{"formula": "NaLuSiO4", "sg": "Pnma", "case": "(120) surface", "xc": "r2SCAN meta-GGA", "surface energy [J/m²]": 1.17}
{"formula": "β-cristobalite-type GeO2", "sg": "I-42d", "case": "(112) surface plane", "xc": "r2SCAN meta-GGA", "surface energy [J/m²]": 1.27}